Computed values

Q: What does r²SCAN+rVV10 give for ZrCl4 adsorbed on TiN(111) with O occupying all sites of the next N layer (coverage 1.08 per nm², intact) (remark: an idealized termination; at best metastable, as a reacted form is lower in r2SCAN+rVV10)?
A: The net QTAIM charge of the adsorbate is 0.02 e and the work function change upon adsorption is 0.10 eV.

Task: estimate the rev-vdW-DF2 result for cyclo-CH2CHCHCHCH2CHCHCH adsorbed on Rh(111).
Answer: net atoms-in-molecules (AIM) charge of the adsorbate -0.21 e, work function change upon adsorption at one adsorbate per 1.01 nm² -1.19 eV and highest harmonic wavenumber of the adsorbate 2969 cm-1